Fe<sub>7</sub>Pt<sub>2</sub>Ni<sub>5</sub> (space group #123); PET-OMat-S (machine-learned potential) (remark: without LO-TO splitting); highest-frequency Γ mode without LO–TO splitting 271 cm-1
Ti5Fe4Au (space group P4/mmm); GGA-PBEsol; lattice constant a 2.902 angstrom; lattice parameter c 15.72 angstrom; mass density 8.278 g/cm³; mean nearest-neighbour (NN) spacing 2.556 angstrom